First-principles data

Task: estimate the HSE06 (partly with r2SCAN force constants) + T-matrix and Boltzmann transport result for a Ta_{C} center in 4H-silicon carbide (polytype 4H, site C(k), defect charge +1, Ta off-site after relaxation, defect density 1e20 cm^-3, scattering by free carriers excluded) (remark: the same calculation in r2SCAN missed its lab check on dopants that give free carriers; the defect's scattering is probably a little low; from a small supercell, whose images affect the defect strongly).
Answer: mean phonon-defect scattering rate from the force-constant change alone (2 THz) 0.46 ns⁻¹, mean phonon-defect scattering rate from the force-constant change alone (3 THz) 2.6 ns⁻¹, mean phonon-defect scattering rate from the force-constant change alone (4 THz) 9.7 ns⁻¹, mean phonon-defect scattering rate from the force-constant change alone (6 THz) 170 ns⁻¹, mean phonon-defect scattering rate from the force-constant change alone (8 THz) 210 ns⁻¹ and mean phonon-defect scattering rate from the force-constant change alone (12 THz) 160 ns⁻¹